DFT results

Calculations on Al<sub>2</sub>C<sub>4</sub>Mo<sub>3</sub>V<sub>3</sub> in No. 156 (on the lattice of Ta3Mo3Al2C4) with PBEsol yield a 300 K lattice-scattering resistivity in the basal plane of 60.38 μΩ cm, a c-axis ρ<sub>e</sub>-ph at room temperature of 577.9 μΩ cm, an EPC constant λ of 0.803 and an electronic mean free path at room temperature of 1.658 nm. Calculations on TiVAlN in P-6m2 (on the lattice of TiTaAlN) with r2SCAN yield a 300 K lattice-scattering resistivity in the basal plane of 54.61 μΩ cm, a c-axis ρ<sub>e</sub>-ph at room temperature of 136.3 μΩ cm, an EPC constant λ of 0.598 and an electronic mean free path at room temperature of 2.431 nm. With r2SCAN, we obtain for Cu<sub>2</sub>Ga<sub>2</sub>MgTi in No. 164 a 300 K lattice-scattering resistivity in the basal plane of 13.80 μΩ cm, a c-axis ρ<sub>e</sub>-ph at room temperature of 14.18 μΩ cm, an EPC constant λ of 0.248 and an electronic mean free path at room temperature of 10.36 nm. Calculations on Hf<sub>2</sub>MoN<sub>6</sub>Zr<sub>3</sub> in No. 189 with r2SCAN yield a 300 K lattice-scattering resistivity in the basal plane of 87.24 μΩ cm, a c-axis ρ<sub>e</sub>-ph at room temperature of 29.10 μΩ cm, an EPC constant λ of 0.568 and an electronic mean free path at room temperature of 3.430 nm. With r2SCAN, we obtain for Al<sub>2</sub>GaZr in No. 123 a 300 K lattice-scattering resistivity in the basal plane of 13.76 μΩ cm, a c-axis ρ<sub>e</sub>-ph at room temperature of 12.48 μΩ cm, an EPC constant λ of 0.545 and an electronic mean free path at room temperature of 7.304 nm. Calculations on GaNbPd in No. 107 with r2SCAN yield a 300 K lattice-scattering resistivity in the basal plane of 14.40 μΩ cm, a c-axis ρ<sub>e</sub>-ph at room temperature of 17.14 μΩ cm, an EPC constant λ of 0.313 and an electronic mean free path at room temperature of 12.26 nm. Calculations on SrPdP in P-6m2 with r2SCAN yield a 300 K lattice-scattering resistivity in the basal plane of 15.22 μΩ cm, a c-axis ρ<sub>e</sub>-ph at room temperature of 214.5 μΩ cm, an EPC constant λ of 0.453 and an electronic mean free path at room temperature of 7.047 nm. With r2SCAN, we obtain for OSc<sub>3</sub> in No. 167 a 300 K lattice-scattering resistivity in the basal plane of 219.2 μΩ cm, a c-axis ρ<sub>e</sub>-ph at room temperature of 45.31 μΩ cm, an EPC constant λ of 0.501 and an electronic mean free path at room temperature of 1.827 nm. With PBEsol, we obtain for ZrPS in P4/nmm a 300 K lattice-scattering resistivity in the basal plane of 23.05 μΩ cm, a c-axis ρ<sub>e</sub>-ph at room temperature of 120.8 μΩ cm, an EPC constant λ of 0.571 and an electronic mean free path at room temperature of 4.780 nm. Calculations on OZr<sub>2</sub> in No. 162 with PBEsol yield a 300 K lattice-scattering resistivity in the basal plane of 71.91 μΩ cm, a c-axis ρ<sub>e</sub>-ph at room temperature of 29.46 μΩ cm, an EPC constant λ of 0.312 and an electronic mean free path at room temperature of 5.304 nm. Calculations on MgYNi2Si2 in P-3m1 with r2SCAN yield a 300 K lattice-scattering resistivity in the basal plane of 16.49 μΩ cm, a c-axis ρ<sub>e</sub>-ph at room temperature of 42.11 μΩ cm, an EPC constant λ of 0.522 and an electronic mean free path at room temperature of 5.976 nm. Calculations on AgAl<sub>2</sub>Cu in No. 119 with r2SCAN yield a 300 K lattice-scattering resistivity in the basal plane of 8.349 μΩ cm, a c-axis ρ<sub>e</sub>-ph at room temperature of 10.39 μΩ cm, an EPC constant λ of 0.446 and an electronic mean free path at room temperature of 10.28 nm.